First-principles data

Hf₂P₃I₃ in Pm, +1.6% (001) biaxial strain, out-of-plane dimension fixed; DFT (PBE); density of states within about 0.2 eV of the Fermi energy: 0.191 states/eV per atom